Rb₂Ni₂TeO₆ (space group C2/m, monoclinic) was studied in r2SCAN+U, where its Rb-projected mean phonon frequency equals 110 1/cm, its Ni-projected mean phonon frequency equals 215 1/cm, its Te-projected mean phonon frequency equals 252 1/cm and its O-projected mean phonon frequency equals 438 1/cm.
MgAl2S4 (space group Fd-3m) was studied in r²SCAN, where its Mg-projected mean phonon frequency equals 275 1/cm, its Al-projected mean phonon frequency equals 276 1/cm and its S-projected mean phonon frequency equals 265 1/cm.
4H-PbI₂ (space group P6₃mc, hexagonal) was studied in r2SCAN+rVV10, where its Pb-projected mean phonon frequency equals 58 1/cm and its I-projected mean phonon frequency equals 69 1/cm.
Na₃Sc(BO₃)₂ (space group P2₁/c, monoclinic) was studied in r²SCAN, where its Na-projected mean phonon frequency equals 179 1/cm, its Sc-projected mean phonon frequency equals 297 1/cm, its B-projected mean phonon frequency equals 901 1/cm and its O-projected mean phonon frequency equals 461 1/cm.
Within r²SCAN, KCr₃Se₃ (space group P6₃/m, hexagonal) is found to have a K-projected mean phonon frequency of 92 1/cm, a Cr-projected mean phonon frequency of 195 1/cm and a Se-projected mean phonon frequency of 141 1/cm.
beta-Sn₂P₂O₇ (space group P-1, triclinic) was studied in r²SCAN, where its Sn-projected mean phonon frequency equals 120 1/cm, its P-projected mean phonon frequency equals 633 1/cm and its O-projected mean phonon frequency equals 493 1/cm.
CrAsTe (space group Pca2₁, orthorhombic) was studied in r²SCAN, where its Cr-projected mean phonon frequency equals 213 1/cm, its As-projected mean phonon frequency equals 164 1/cm and its Te-projected mean phonon frequency equals 126 1/cm.
theta-Al₂O₃ was studied in r²SCAN, where its Al-projected mean phonon frequency equals 451 1/cm and its O-projected mean phonon frequency equals 532 1/cm.
PtVO₄ (space group I4₁md, tetragonal) was studied in r²SCAN, where its Pt-projected mean phonon frequency equals 208 1/cm, its V-projected mean phonon frequency equals 292 1/cm and its O-projected mean phonon frequency equals 499 1/cm.
CaInF₅ (space group C2/c, monoclinic) was studied in r²SCAN, where its Ca-projected mean phonon frequency equals 223 1/cm, its In-projected mean phonon frequency equals 190 1/cm and its F-projected mean phonon frequency equals 262 1/cm.
chalcopyrite CuGaSe₂ was studied in r²SCAN, where its Cu-projected mean phonon frequency equals 120 1/cm, its Ga-projected mean phonon frequency equals 173 1/cm and its Se-projected mean phonon frequency equals 164 1/cm.
CoPO4 (space group C2221) was studied in r2SCAN+U, where its Co-projected mean phonon frequency equals 244 1/cm, its P-projected mean phonon frequency equals 612 1/cm and its O-projected mean phonon frequency equals 497 1/cm.